DFT results

## tetragonal Sr2VWO6 (I4/m)
r2SCAN meta-GGA results
highest magnetic moment on any atom: 1.72 Bohr magnetons
magnetization: 0.00 T
absolute value of the spin polarization at E_F: 0.0 %
energy of the lowest non-ferromagnetic order relative to the ferromagnetic state: -171 meV per magnetic atom